Compound; Case; Theory; Remark; Formation energy relative to 0.75 perovskite BaTiO3 + 0.25 perovskite BiScO3 [meV per formula unit]
perovskite BaTiO3:Bi,Sc (2 Bi_Ba + 2 Sc_Ti per 8 f.u.); one quasi-random cell, stress-free; LDA; not checked against measurements; 69.5